Benchmark for Ba2TlTaO6 (Fm-3m)

Lattice constant a
- lab: 8.42 Å (ordered perovskite)
- calculated, HSE06: 8.408 Å
- calculated, r²SCAN: 8.431 Å